First-principles data

formula  space group  case  theory  density of electronic states g(E) within roughly 0.2 eV on either side of the Fermi level [states/eV per atom]
MgHfZrAg(110) surface  P4mm, No. 99  thickness t = 8.9 Å  hybrid DFT (HSE06)  0.671
Hf$_2$WSi$_2$(100) surface  P4/mbm, No. 127  thickness t = 9.9 Å  DFT (r2SCAN)  0.670